Simulation summary

gas-phase reaction Ta(vinyl)F4 → TaHF4 + C2H2 by transition-state theory on PBE0-D3(BJ) (remark: not checked against measurements; the saddle lies below the separated products) -> log10 k$_{uni}$ (s⁻¹) in the high-pressure limit at 200 °C -10.2, log10 k$_{uni}$ (s⁻¹) in the high-pressure limit at 300 °C -6.1, log10 k$_{uni}$ (s⁻¹) in the high-pressure limit at 400 °C -3.2
gas-phase reaction SbH2(OH) → SbH + H2O by transition-state theory on r2SCAN-D4//PBE0-D3(BJ) (remark: not checked against measurements; the products need a change of spin) -> log10 k$_{uni}$ (s⁻¹) in the high-pressure limit at 200 °C -7.8, log10 k$_{uni}$ (s⁻¹) in the high-pressure limit at 300 °C -4.1, log10 k$_{uni}$ (s⁻¹) in the high-pressure limit at 400 °C -1.5
the gas-phase reaction Ti(NHtBu)4 → Ti(NH2)(NHtBu)3 + Me2C=CH2 by transition-state theory on ωB97M-V//PBE0-D3(BJ) (remark: not checked against measurements) -> log10 k$_{uni}$ (s⁻¹) in the high-pressure limit at 200 °C -17.3, log10 k$_{uni}$ (s⁻¹) in the high-pressure limit at 300 °C -12.0, log10 k$_{uni}$ (s⁻¹) in the high-pressure limit at 400 °C -8.2
gas-phase reaction Hf(NiPr2)(OMe)3 → HfH(OMe)3 + iPrN=CMe2 by transition-state theory on CCSD(T)//PBE0-D3(BJ) (remark: not checked against measurements; the saddle lies below the separated products) -> log10 k$_{uni}$ (s⁻¹) in the high-pressure limit at 200 °C -6.2, log10 k$_{uni}$ (s⁻¹) in the high-pressure limit at 300 °C -2.8, log10 k$_{uni}$ (s⁻¹) in the high-pressure limit at 400 °C -0.4
the gas-phase reaction TeH(vinyl) → Te + C2H4 by transition-state theory on PBE0-D3(BJ) (remark: not checked against measurements; the products need a change of spin) -> log10 k$_{uni}$ (s⁻¹) in the high-pressure limit at 200 °C -1.1, log10 k$_{uni}$ (s⁻¹) in the high-pressure limit at 300 °C 1.3, log10 k$_{uni}$ (s⁻¹) in the high-pressure limit at 400 °C 3.0
gas-phase reaction Si(NHEt)(OMe)3 → SiH(OMe)3 + HN=CHMe by transition-state theory on ωB97M(2)//PBE0-D3(BJ) (remark: not checked against measurements) -> log10 k$_{uni}$ (s⁻¹) in the high-pressure limit at 200 °C -22.8, log10 k$_{uni}$ (s⁻¹) in the high-pressure limit at 300 °C -16.5, log10 k$_{uni}$ (s⁻¹) in the high-pressure limit at 400 °C -12.1
gas-phase reaction ZnMe(iPr) → ZnHMe + propene by transition-state theory on ωB97M-V//PBE0-D3(BJ) (remark: not checked against measurements) -> log10 k$_{uni}$ (s⁻¹) in the high-pressure limit at 200 °C -8.2, log10 k$_{uni}$ (s⁻¹) in the high-pressure limit at 300 °C -4.4, log10 k$_{uni}$ (s⁻¹) in the high-pressure limit at 400 °C -1.7
gas-phase reaction InMe2(OiPr) → InHMe2 + Me2CO by transition-state theory on CCSD(T)//PBE0-D3(BJ) (remark: not checked against measurements) -> log10 k$_{uni}$ (s⁻¹) in the high-pressure limit at 200 °C 1.0, log10 k$_{uni}$ (s⁻¹) in the high-pressure limit at 300 °C 3.2, log10 k$_{uni}$ (s⁻¹) in the high-pressure limit at 400 °C 4.7
gas-phase reaction ZnCl(NEt2) → ZnCl(NHEt) + C2H4 by transition-state theory on ωB97M-V//PBE0-D3(BJ) (remark: not checked against measurements) -> log10 k$_{uni}$ (s⁻¹) in the high-pressure limit at 200 °C -17.5, log10 k$_{uni}$ (s⁻¹) in the high-pressure limit at 300 °C -12.0, log10 k$_{uni}$ (s⁻¹) in the high-pressure limit at 400 °C -8.2
gas-phase reaction ZnH(NEtMe) → ZnH2 + MeN=CHMe by transition-state theory on CCSD(T)//PBE0-D3(BJ) (remark: not checked against measurements) -> log10 k$_{uni}$ (s⁻¹) in the high-pressure limit at 200 °C -4.6, log10 k$_{uni}$ (s⁻¹) in the high-pressure limit at 300 °C -1.4, log10 k$_{uni}$ (s⁻¹) in the high-pressure limit at 400 °C 0.9
gas-phase reaction AlMe2(OiPr) → AlHMe2 + Me2CO by transition-state theory on PBE0-D3(BJ) (remark: not checked against measurements; the saddle lies below the separated products) -> log10 k$_{uni}$ (s⁻¹) in the high-pressure limit at 200 °C -2.0, log10 k$_{uni}$ (s⁻¹) in the high-pressure limit at 300 °C 0.9, log10 k$_{uni}$ (s⁻¹) in the high-pressure limit at 400 °C 2.8
the gas-phase reaction GaMe2(OEt) → GaMe2(OH) + C2H4 by transition-state theory on PBE0-D3(BJ) (remark: not checked against measurements) -> log10 k$_{uni}$ (s⁻¹) in the high-pressure limit at 200 °C -14.8, log10 k$_{uni}$ (s⁻¹) in the high-pressure limit at 300 °C -9.8, log10 k$_{uni}$ (s⁻¹) in the high-pressure limit at 400 °C -6.2